| compound | symmetry | case | functional | result |
|---|---|---|---|---|
| tetragonal BeCdSn2As4 | I-42m, #121 | at 600 kelvin | r2SCAN+rVV10 | lattice heat conductivity 6.1 W/mK; lattice contribution to thermal conductivity in the isotopically pure limit 6.1 W/mK; polycrystalline lattice thermal conductivity (100 nm grain size) 3.1 W/mK; lattice thermal diffusivity 3.7 mm²/s; volumetric heat capacity at constant volume 1.64 MJ/(m³ K); heat-capacity-weighted anharmonic linewidth (% of frequency) 1.6 |
| CaMg5S6 | C2/m | at 300 K | r2SCAN meta-GGA | lattice contribution to the thermal conductivity parallel to a 6.5 W/mK; lattice thermal conductivity κl in the b direction 5.9 W/mK; κL,c 6.8 W/mK |
| monoclinic LiCrW2O8 | C2/c, #15 | at 600 kelvin | r2SCAN+U | lattice contribution to the thermal conductivity parallel to a 2.5 W/mK; lattice thermal conductivity κl in the b direction 2.1 W/mK; κL,c 3.8 W/mK |
| monoclinic BaAl2SnS6 | C2/c, #15 | at 600 kelvin | r2SCAN+rVV10 | lattice contribution to the thermal conductivity parallel to a 0.99 W/mK; lattice thermal conductivity κl in the b direction 0.94 W/mK; κL,c 1.3 W/mK |
| orthorhombic ZnPd2PtO6 | Cmmm, #65 | at 600 kelvin | r2SCAN meta-GGA | lattice heat conductivity 7.6 W/mK; lattice contribution to thermal conductivity in the isotopically pure limit 7.6 W/mK; polycrystalline lattice thermal conductivity (100 nm grain size) 5.3 W/mK; lattice thermal diffusivity 2.2 mm²/s; volumetric heat capacity at constant volume 3.44 MJ/(m³ K); heat-capacity-weighted anharmonic linewidth (% of frequency) 3.4 |
| orthorhombic FeAl2 | Fddd, #70 | at 600 kelvin | r2SCAN meta-GGA | lattice heat conductivity 7.4 W/mK; lattice contribution to thermal conductivity in the isotopically pure limit 7.4 W/mK; polycrystalline lattice thermal conductivity (100 nm grain size) 6.3 W/mK; lattice thermal diffusivity 2.4 mm²/s; volumetric heat capacity at constant volume 3.05 MJ/(m³ K); heat-capacity-weighted anharmonic linewidth (% of frequency) 1.8 |
| orthorhombic BaCdO2 | Pnma, #62 | at 300 kelvin | r2SCAN meta-GGA | lattice contribution to the thermal conductivity parallel to a 3.5 W/mK; lattice thermal conductivity κl in the b direction 4.0 W/mK; κL,c 3.5 W/mK |
| monoclinic AgCuCrF6 | C2/c, #15 | at 300 kelvin | r2SCAN+U | lattice contribution to the thermal conductivity parallel to a 1.5 W/mK; lattice thermal conductivity κl in the b direction 1.4 W/mK; κL,c 0.75 W/mK |
| K4Al3Si3O12Cl | P-43n | at 300 K | r2SCAN meta-GGA | lattice heat conductivity 2.3 W/mK; lattice contribution to thermal conductivity in the isotopically pure limit 2.3 W/mK; polycrystalline lattice thermal conductivity (100 nm grain size) 1.8 W/mK; lattice thermal diffusivity 1.4 mm²/s; volumetric heat capacity at constant volume 1.67 MJ/(m³ K); heat-capacity-weighted anharmonic linewidth (% of frequency) 2.9 |
| HfNBr | Pmmn | at 600 K | r2SCAN+rVV10 | lattice heat conductivity 4.3 W/mK; lattice contribution to thermal conductivity in the isotopically pure limit 4.3 W/mK; polycrystalline lattice thermal conductivity (100 nm grain size) 3.4 W/mK; lattice thermal diffusivity 2.3 mm²/s; volumetric heat capacity at constant volume 1.86 MJ/(m³ K); heat-capacity-weighted anharmonic linewidth (% of frequency) 3.8 |
| orthorhombic ZnAlON | Pca21, #29 | at 600 kelvin | r2SCAN meta-GGA | lattice contribution to the thermal conductivity parallel to a 9.2 W/mK; lattice thermal conductivity κl in the b direction 5.6 W/mK; κL,c 12 W/mK |
| Al2CO | R-3m | at 300 K | r2SCAN meta-GGA | lattice heat conductivity 16 W/mK; lattice contribution to thermal conductivity in the isotopically pure limit 16 W/mK; polycrystalline lattice thermal conductivity (100 nm grain size) 12 W/mK; lattice thermal diffusivity 5.7 mm²/s; volumetric heat capacity at constant volume 2.77 MJ/(m³ K); heat-capacity-weighted anharmonic linewidth (% of frequency) 1.4 |
| monoclinic SrCaCuO3 | C2/m, #12 | at 600 kelvin | r2SCAN meta-GGA | lattice heat conductivity 3.3 W/mK; lattice contribution to thermal conductivity in the isotopically pure limit 3.4 W/mK; polycrystalline lattice thermal conductivity (100 nm grain size) 2.7 W/mK; lattice thermal diffusivity 1.1 mm²/s; volumetric heat capacity at constant volume 2.95 MJ/(m³ K); heat-capacity-weighted anharmonic linewidth (% of frequency) 5.1 |
| AgCd2GaSe4 | I-42m | at 300 K | r2SCAN+rVV10 | lattice heat conductivity 1.6 W/mK; lattice contribution to thermal conductivity in the isotopically pure limit 1.6 W/mK; polycrystalline lattice thermal conductivity (100 nm grain size) 0.98 W/mK; lattice thermal diffusivity 1.0 mm²/s; volumetric heat capacity at constant volume 1.50 MJ/(m³ K); heat-capacity-weighted anharmonic linewidth (% of frequency) 3.8 |
| SnGe3O8 | Immm | at 600 K | r2SCAN meta-GGA | lattice heat conductivity 10 W/mK; lattice contribution to thermal conductivity in the isotopically pure limit 10 W/mK; polycrystalline lattice thermal conductivity (100 nm grain size) 7.7 W/mK; lattice thermal diffusivity 2.8 mm²/s; volumetric heat capacity at constant volume 3.73 MJ/(m³ K); heat-capacity-weighted anharmonic linewidth (% of frequency) 2.6 |
| tetragonal magnesium thioindate | I-42m, #121 | at 600 kelvin | r2SCAN+rVV10 | lattice contribution to the thermal conductivity parallel to a 4.0 W/mK; lattice thermal conductivity κl in the b direction 4.0 W/mK; κL,c 2.7 W/mK |